Calculated properties

Within r2SCAN+rVV10, YPt<sub>3</sub>(111) [Pm-3m]/niobium phosphide (101) [I4<sub>1</sub>md], coincidence cell 2 is found to have a work of separation of 3.32 J/m2, a minimum interfacial distance of 2.25 Å and a work function difference (YPt<sub>3</sub> minus NbP) of -0.110 eV. P-3m1 Ag2BaS2(10-11) on Pm-3m Mg3NF3(100) was studied in r2SCAN+rVV10 with HSE06 band edges, where its valence-band edge of Ag<sub>2</sub>BaS<sub>2</sub> above that of Mg<sub>3</sub>NF<sub>3</sub> equals 1.23 eV and its conduction-band edge of Ag<sub>2</sub>BaS<sub>2</sub> above that of Mg<sub>3</sub>NF<sub>3</sub> equals -2.27 eV. Within r2SCAN+rVV10, lithium cobalt oxide (10-14) [R-3m]/magnesium aluminate (100) [Fd-3m] is found to have a work of separation of 0.692 J/m2, a minimum interfacial distance of 1.86 Å and an interfacial dipole energy of -0.526 eV. Cmcm Fe3Al2Si4(010) on Pnma Sb2Se3(100) was studied in r2SCAN+rVV10 (remark: this method failed a lab check: work of separation), where its work of separation equals 1.47 J/m2. Sr<sub>2</sub>Sn(100) [Pnma]/SiGe(110) [F-43m] was studied in r2SCAN+rVV10, where its work of separation equals 1.46 J/m2, its minimum interfacial distance equals 2.57 Å and its interfacial dipole energy equals -2.84 eV. Within r2SCAN+rVV10, the 2D heterostructure molybdenum disulfide/Mo<sub>x</sub>W<sub>1−x</sub>Te<sub>2</sub> (x = 0.75) is found to have an E<sub>bind</sub> of 17.6 meV/Å², a separation between the two sheets of 3.63 Å and an interface dipole potential step of 0.101 eV. Within r2SCAN+rVV10, Pnma ZrGe(110) on Cmc21 ZrGeTe4(010) is found to have a minimum interfacial distance of 2.63 Å and an interfacial dipole energy of -0.755 eV. Within r2SCAN+rVV10 with HSE06 band edges, P42/mnm TaO2(110) on I4/mcm BaTe2(100) (remark: this method failed a lab check: a barrier's change between two metals on one substrate) is found to have a Schottky barrier Φ<sub>n</sub> of 0.591 eV and a Schottky barrier Φ<sub>p</sub> of 0.488 eV.